Formula & Space group & Case & Method & Volume [Å³/atom] \\
\hline
Ga2InP2As & Imm2 & -2.4% uniaxial strain along [100] & PBEsol & 22 \\